First-principles data

Task: estimate the HSE06 result for Sr2Fe3PoO6 [P4_2/mmc].
Answer: theoretical min. direct gap 1.94 eV and theoretical band gap with SOC 1.45 eV

Task: estimate the r²SCAN result for Nb4GaC2 [Cmcm].
Answer: shear modulus of elasticity 108 GPa and Young's modulus of elasticity 279 GPa

Q: What does r²SCAN+rVV10 give for Ba3Mn2Cu4As2Te4 [I4/mmm]?
A: The formation energy per atom is -0.87 eV per atom.

Q: What does r²SCANh give for Ca4HfSi4O14·5H2O [P1]?
A: The theoretical min. direct gap is 5.93 eV, the theoretical density is 3.32 g/cm^3 and the E_hull (compound itself excluded from the hull) is 39 meV per atom.

Q: What does r²SCAN+rVV10 give for Hf2CO2 [P2_1/m]?
A: The theoretical density is 11.30 g/cm^3, the E_hull (compound itself excluded from the hull) is 91 meV per atom, the E_coh is 8.03 eV per atom and the DOS(EF) is 0.04 per eV per atom.

Task: estimate the r²SCAN result for the (10-15) facet of V3W2B4C3 [P-6m2].
Answer: surface formation energy 3.24 J/m^2

Q: What does r²SCAN give for CdTi2Se4 [Fd-3m]?
A: The theoretical bandgap is 0.00 eV.

Q: What does r²SCAN give for Ti4Mn4Al [P3m1]?
A: The net magnetic moment μ is 0.00 μB per atom.

Q: What does r²SCAN give for YCu5O4 [P-3m1]?
A: The theoretical density is 6.64 g/cm^3, the E_hull (compound itself excluded from the hull) is 336 meV per atom, the E_coh is 4.51 eV per atom and the DOS(EF) is 0.19 per eV per atom.

Q: What does r²SCAN give for Nb3CrMn2Si3 [Amm2]?
A: The shear modulus of elasticity is 99 GPa and the Young's modulus of elasticity is 246 GPa.

Q: What does r²SCAN give for the (10-17) surface of MnIr3 [R-3m]?
A: The surface formation energy is 2.50 J/m^2.

Task: estimate the r²SCAN+rVV10 result for NaGa4SnSb3 [P-43m].
Answer: bulk modulus B 49 GPa

Task: estimate the r²SCAN result for zircon-type yttrium orthovanadate.
Answer: bulk modulus B 139 GPa
Experiment gives it a bulk modulus of 138 GPa.

Task: estimate the r²SCAN result for LaTiVO6 [P-1].
Answer: formation energy per atom -3.26 eV per atom

Q: What does r²SCAN give for BaPbZr2O6 [Pmc2_1]?
A: The theoretical density is 6.99 g/cm^3, the E_hull (compound itself excluded from the hull) is 23 meV per atom and the E_coh is 6.48 eV per atom.

Task: estimate the r²SCAN result for YNbF6 [P3].
Answer: largest site-resolved magnetic moment 0.59 μB, saturation magnetic polarisation Js 0.02 T, magnitude of the spin polarization at the Fermi level 28 % and energy advantage of parallel spin alignment over the best alternative arrangement -21 meV per magnetic atom

Q: What does r²SCAN give for NbTc2 [I4/mmm]?
A: The volume is 15.5 Å3/atom.

Q: What does HSE06 give for strontium iodide (SrI2) [P-3m1]?
A: The theoretical min. direct gap is 4.95 eV.

Q: What does r²SCAN give for HfNbFe4 [F-43m]?
A: The bulk modulus B is 163 GPa.

Q: What does HSE06 with spin-orbit coupling give for tungsten disilicide (WSi2) [Pnma]?
A: The HSE06 separation of the Weyl nodes closest to the Fermi level is 0.00 Å⁻¹ and the log₁₀(ne/cm⁻³) at room temperature from HSE06 is 20.5.

Q: What does diffusion Monte Carlo on cohesion (with LDA's fixed nodes, against r²SCAN) give for Sb(TeO3)Cl [R32]?
A: The diffusion Monte Carlo correction to the cohesive energy is -0.12 eV per atom.

Q: What does r²SCAN give for La3Mg3PtSi2 [P-62m]?
A: The volume is 24.1 Å3/atom.

Q: What does r²SCAN give for alumina (Al2O3) [R-3m]?
A: The net magnetic moment μ is 0.00 μB per atom.

Task: estimate the r²SCAN result for MnAl2VSe5 [Pm].
Answer: shear modulus of elasticity 16 GPa and Young's modulus of elasticity 41 GPa